| Crystal | Symmetry | System | Method | Result | experimental value |
|---|---|---|---|---|---|
| diamond (carbon) | - | - | HSE06@PBE | computed band gap 5.25 eV | band gap = 5.4 eV (diamond, 300 K) |
| Ga₃Al₂As₃Sb₂ | I4̄m2 | +1.5% uniaxial strain along [110], other dimensions held | PBE | energy relative to the unstrained cell 1.497 meV/atom; uniaxial stress, positive in tension 1.302 GPa | - |